Computed values

At the r²SCAN+rVV10 level, Au<sub>2</sub>BaO<sub>2</sub> [I4<sub>1</sub>/amd] shows a mass per unit volume of 10.02 g/cc and an energy of cohesion of 4.39 eV atom⁻¹.
At the PBEsol level, CsLuTe<sub>5</sub>Zn<sub>3</sub> [R3m] shows a full-QHA α<sub>V</sub>/3 at 300 K (PBEsol) of 12.0 10⁻⁶/K and a PBEsol percentage of the other modes' thermal expansion cancelled at 300 K by phonons that stiffen on expansion of 7 %.